Calculated properties

H3PO4-mediated Si–N bond scission by water at the SiF2-NH unit of the SiF2NH(SiH2NH)3 ring (silicon nitride cluster model, aqueous phase) (3 added explicit waters, c(etchant) = 1 mol/L, along the associative path) was studied in r²SCAN-D4/SMD//B3LYP-D4 (remark: this method missed its lab check), where its reactant-complex free energy at 25 °C, referenced to the free reactants equals 19.1 kJ mol⁻¹, its ΔG of TS1 for Si-O bond formation at 25 °C with respect to the separate reactants equals 29.0 kJ mol⁻¹, its Gibbs free energy of the first intermediate (adduct) relative to the separated reactants at 25 °C equals 22.0 kJ mol⁻¹, its relative Gibbs energy of TS2 (hydrogen transfer, 25 °C, separated reactants as zero) equals 22.5 kJ mol⁻¹, its G_rel of intermediate 2 (adduct, 25 °C, reference: reactants at infinite separation) equals 8.9 kJ mol⁻¹ and its G(TS3, Si-O forming) − G(separated reactants) at 25 °C equals 38.4 kJ mol⁻¹.
Within PBE0-D3(BJ)/SMD//B3LYP-D4, the aqueous Ge(OH)3-OGe(OH)3 + F⁻ reaction (Ge–O cleavage, GeO2 cluster model) (no explicit water beyond the model, etchant concentration 1 mol·L⁻¹, associative mechanism) (remark: this method missed its lab check; with so few waters the separated reactants lie too high, so the etchant seems too reactive) is found to have a reactant-complex free energy at 25 °C, referenced to the free reactants of -64.2 kJ mol⁻¹, a ΔG of TS1 for Ge-F bond formation at 25 °C with respect to the separate reactants of -54.2 kJ mol⁻¹, a Gibbs free energy of the intermediate (adduct) relative to the separated reactants at 25 °C of -74.7 kJ mol⁻¹ and a ΔG(separated reactants → product complex) at 25 °C of -33.0 kJ mol⁻¹.